## BaFe2PbO6 (P4/mmm, tetragonal)
r2SCAN results
N(E) within ~0.4 eV of E_F: 0.199 states/eV per atom
spin polarisation in the vicinity of the Fermi level: 20.84 %
highest spin moment of any atom: 3.373 μ_B